Simulation summary

Task: estimate the PBEsol ΔSCF on HSE06 geometries result for a Ga atom (bonded to 5 O at 1.86 to 2.02 Å; 2.4 Å from the defect's centre; at the interface) at an O vacancy (charge +2; 0.8 Å into the β-Ga2O3 from the interface) in a stack of amorphous Al2O3 on β-Ga2O3(-201) (remark: atoms' shifts narrowly missed their lab check; one small model of the interface; the glass has partly ordered; includes a wider rearrangement of the stack).
Answer: core-level Ga 2p binding-energy shift (relative to the same atom without the defect) 0.78 eV, initial-state part of the Ga 2p shift (relative to the same atom without the defect) 0.74 eV and final-state (screening) part of the Ga 2p shift (relative to the same atom without the defect) 0.04 eV

Task: estimate the r²SCAN ΔSCF result for a Hf atom occupying a Ga lattice site (HfGa) in GaP (gallium(III) phosphide) (charge +1, atom: Ga with 4 P at 2.35 to 2.39 Å, 3.9 Å from the defect) (remark: such values missed their lab check, which had only other elements; one k-point can split like atoms by about 0.3 eV).
Answer: core-level Ga 2p binding-energy shift (relative to the perfect crystal) 0.34 eV, initial-state part of the Ga 2p shift (relative to the perfect crystal) 0.35 eV and final-state (screening) part of the Ga 2p shift (relative to the perfect crystal) -0.01 eV

Task: estimate the LAK ΔSCF on r²SCAN geometries result for a Ga atom (neighbours O at 1.81, 1.85, 1.87 and 1.88 Å; nearest metal Zn at 2.88 Å) in amorphous In-Ga-Zn oxide (In:Ga:Zn = 2:1:3) (defect-free, quenched sample 4) (remark: not checked against measurements; a learned potential made the glass).
Answer: core-level Ga 2p binding-energy shift (relative to its element's mean in the defect-free film) -0.21 eV

Task: estimate the r²SCAN ΔSCF result for a Ga atom (neighbours O at 1.85, 1.85 and 1.95 Å; H at 1.54 Å; nearest metal In at 2.95 Å; 1.54 Å from the defect) at an O vacancy holding one H (charge -1; as H on metal; the missing O was bonded to 1 In and 2 Ga; nearest metals In at 1.8 Å, Ga at 2.0 Å, Ga at 2.2 Å, Ga at 3.3 Å and Ga at 3.5 Å) in amorphous In-Ga mixed oxide with a molar In-to-Ga ratio of 1:5 (remark: not checked against measurements; a learned potential made the glass; metals trap two of the electrons, and in HSE06 such forms are almost never as stable as charge +1; without the cell's charged background, about 0.2 eV higher per unit of positive charge).
Answer: core-level Ga 2p binding-energy shift (relative to its element's mean in the defect-free film) -0.40 eV

Task: estimate the HSE06 ΔSCF on r²SCAN geometries result for a Ga atom (neighbours O at 1.82, 1.88 and 1.89 Å; H at 1.57 Å; nearest metal Zn at 3.15 Å; 1.57 Å from the defect) at interstitial H (charge -1; as H on metal; nearest metals Ga at 1.6 Å, Zn at 2.9 Å, Zn at 3.1 Å, Ga at 3.2 Å and Zn at 3.4 Å) in amorphous Ga-Zn mixed oxide with a molar Ga-to-Zn ratio of 1:2 (remark: not checked against measurements; a learned potential made the glass; usually not the lowest form at this charge; without the cell's charged background, about 0.2 eV higher per unit of positive charge).
Answer: core-level Ga 2p binding-energy shift (relative to its element's mean in the defect-free film) -0.55 eV

Q: What does r²SCAN ΔSCF on HSE06 geometries give for a Ga atom (bonded to 3 N at 1.87 to 1.88 Å; 2.4 Å from the defect's centre; 3.3 Å into the Al0.25Ga0.75N from the interface at the Ga face (0001) of Al0.25Ga0.75N) at an N vacancy (charge +3; 4.0 Å into the Al0.25Ga0.75N from the interface at the Ga face (0001) of Al0.25Ga0.75N) in a stack of Al₂O₃/Al₀.₂₅Ga₀.₇₅N(0001) stack (remark: atoms' shifts narrowly missed their lab check; one small model of the interface; the glass has partly ordered)?
A: The core-level Ga 2p binding-energy shift (relative to the mean line inside the Al0.25Ga0.75N without the defect) is 2.01 eV.

Task: estimate the PBEsol ΔSCF on HSE06 geometries result for a Ga atom (bonded to 3 N at 1.87 to 1.88 Å and 1 H at 1.93 Å; bonded to the added H; 3.3 Å into the GaN from the interface at the N face (000-1) of GaN) at interstitial H (charge +1; 5.2 Å into the GaN from the interface at the N face (000-1) of GaN) in a stack of Si₃N₄/GaN (polar faces) (remark: atoms' shifts narrowly missed their lab check; one small model of the interface).
Answer: core-level Ga 2p binding-energy shift (relative to the same atom without the defect) 1.21 eV, initial-state part of the Ga 2p shift (relative to the same atom without the defect) 1.34 eV and final-state (screening) part of the Ga 2p shift (relative to the same atom without the defect) -0.13 eV

Task: estimate the LAK ΔSCF on r²SCAN geometries result for the nearest metal to an H on metal at an O vacancy holding one H (charge +1) in non-crystalline In–Ga–Zn oxide with [In]:[Ga]:[Zn] = 2:3:1 (remark: not checked against measurements; a learned potential made the glass; without the cell's charged background, about 0.2 eV higher per unit of positive charge; some sites include a lasting rearrangement of the glass).
Answer: core-level Ga 2p binding-energy shift (relative to its element's mean in the defect-free film, mean over 20 sites where that is Ga) 0.12 eV, core-level Ga 2p binding-energy shift (relative to its element's mean in the defect-free film, lowest of 20 sites where that is Ga) -0.60 eV, core-level Ga 2p binding-energy shift (relative to its element's mean in the defect-free film, highest of 20 sites where that is Ga) 0.66 eV, core-level Ga 2p binding-energy shift (relative to its element's mean in the defect-free film, mean over the 13 sites where it's bonded to 3 O and 1 H) 0.12 eV and core-level Ga 2p binding-energy shift (relative to its element's mean in the defect-free film, mean over the 7 sites where it's bonded to 4 O and 1 H) 0.11 eV

Q: What does HSE06 ΔSCF on r²SCAN geometries give for a Ga atom (with a share of the trapped electrons; neighbours O at 1.91, 1.93 and 1.97 Å; nearest metal Zn at 2.56 Å; 3.16 Å from the defect) at interstitial H (charge -1; as a hydroxyl; nearest metals Ga at 2.4 Å, Ga at 2.6 Å, Zn at 2.7 Å, Ga at 2.8 Å and In at 3.0 Å) in non-crystalline In–Ga–Zn oxide with [In]:[Ga]:[Zn] = 1:4:1 (remark: not checked against measurements; a learned potential made the glass; it may ionize in a larger cell; metals trap two of the electrons, and in HSE06 such forms are almost never as stable as charge +1; without the cell's charged background, about 0.2 eV higher per unit of positive charge)?
A: The core-level Ga 2p binding-energy shift (relative to its element's mean in the defect-free film) is -1.24 eV.

Task: estimate the HSE06 ΔSCF on r²SCAN geometries result for a Ga atom (neighbours O at 1.90, 1.90, 1.90 and 1.95 Å; H at 1.72 Å; nearest metal Ga at 2.98 Å; 1.72 Å from the defect) at interstitial H (charge -1; as H on metal; nearest metals Ga at 1.7 Å, In at 1.9 Å, In at 2.9 Å, In at 3.2 Å and Ga at 3.6 Å) in amorphous In-Ga oxide (In:Ga = 2:1) (remark: not checked against measurements; a learned potential made the glass; usually not the lowest form at this charge; without the cell's charged background, about 0.2 eV higher per unit of positive charge).
Answer: core-level Ga 2p binding-energy shift (relative to its element's mean in the defect-free film) -0.08 eV

Task: estimate the LAK ΔSCF on r²SCAN geometries result for a Ga atom (neighbours O at 1.87, 1.87 and 1.93 Å; H at 1.55 Å; nearest metal Zn at 2.80 Å; 1.55 Å from the defect) at an O vacancy holding two H (charge 0; as two H on metals; the missing O was bonded to 2 Ga and 1 Zn; nearest metals Ga at 1.7 Å, Ga at 1.9 Å, Zn at 2.0 Å, Zn at 3.0 Å and Ga at 3.1 Å) in amorphous Ga-Zn mixed oxide with a molar Ga-to-Zn ratio of 2:1 (remark: not checked against measurements; a learned potential made the glass).
Answer: core-level Ga 2p binding-energy shift (relative to its element's mean in the defect-free film) -0.23 eV

Task: estimate the r²SCAN ΔSCF result for a Ga atom (with a share of the trapped electrons; neighbours O at 1.89, 1.96, 1.97 and 2.17 Å; nearest metal Ga at 2.78 Å; 1.66 Å from the defect) at an O vacancy (charge 0; the missing O was bonded to 3 Ga; nearest metals Ga at 1.4 Å, Ga at 1.7 Å, Ga at 2.5 Å, Ga at 3.3 Å and Ga at 3.4 Å) in amorphous Ga₂O₃ (remark: not checked against measurements; a learned potential made the glass).
Answer: core-level Ga 2p binding-energy shift (relative to its element's mean in the defect-free film) -0.07 eV

Q: What does PBEsol ΔSCF on HSE06 geometries give for a Ga atom (bonded to 3 N at 1.95 to 1.97 Å; 1.7 Å from the defect's centre; 0.6 Å into the Al0.25Ga0.75N from the interface at the metal face (0001) of Al0.25Ga0.75N) at an N vacancy (charge +1; 1.2 Å into the amorphous Si3N4 from the interface at the metal face (0001) of Al0.25Ga0.75N) in a stack of Si₃N₄/Al₀.₂₅Ga₀.₇₅N (polar faces) (remark: atoms' shifts narrowly missed their lab check; one small model of the interface)?
A: The core-level Ga 2p binding-energy shift (relative to the same atom without the defect) is 0.64 eV, the initial-state part of the Ga 2p shift (relative to the same atom without the defect) is 0.98 eV and the final-state (screening) part of the Ga 2p shift (relative to the same atom without the defect) is -0.34 eV.

Task: estimate the HSE06 ΔSCF result for a Ga atom (bonded to 2 N at 1.87 to 1.91 Å, 1 O at 1.93 Å and 1 F at 2.08 Å; bonded to the added F; 0.7 Å into the GaN from the interface at the Ga face (0001) of GaN) at an N vacancy with added F (charge +2; 1.4 Å into the GaN from the interface at the Ga face (0001) of GaN) in a stack of SiO₂/GaN (polar faces) (remark: atoms' shifts narrowly missed their lab check; one small model of the interface).
Answer: core-level Ga 2p binding-energy shift (relative to the mean line inside the GaN without the defect) 2.32 eV

Task: estimate the PBEsol ΔSCF on HSE06 geometries result for a Ga atom (bonded to 4 O at 1.91 to 2.08 Å and 1 N at 2.04 Å; bonded to the added N; 1.0 Å into the amorphous In3GaZn2O8 from the interface) at an O vacancy with added N (charge +1; 0.1 Å into the amorphous In3GaZn2O8 from the interface) in a stack of amorphous In₃GaZn₂O₈ capped with amorphous Al₂O₃ (remark: atoms' shifts narrowly missed their lab check; one small model of the interface).
Answer: core-level Ga 2p binding-energy shift (relative to the mean line inside the amorphous In3GaZn2O8 without the defect) 0.49 eV, initial-state part of the Ga 2p shift (relative to the mean line inside the amorphous In3GaZn2O8 without the defect) 0.52 eV and final-state (screening) part of the Ga 2p shift (relative to the mean line inside the amorphous In3GaZn2O8 without the defect) -0.03 eV

Task: estimate the PBEsol ΔSCF on HSE06 geometries result for a Ga atom (bonded to 4 O at 1.85 to 1.89 Å and 1 F at 2.17 Å; bonded to the added F; 3.6 Å into the amorphous In3GaZn2O8 from the interface) at an O vacancy with added F (charge +1; 2.8 Å into the amorphous In3GaZn2O8 from the interface) in a stack of amorphous In₃GaZn₂O₈ capped with amorphous HfO₂ (remark: atoms' shifts narrowly missed their lab check; one small model of the interface).
Answer: core-level Ga 2p binding-energy shift (relative to the same atom without the defect) 0.49 eV, initial-state part of the Ga 2p shift (relative to the same atom without the defect) 0.47 eV and final-state (screening) part of the Ga 2p shift (relative to the same atom without the defect) 0.02 eV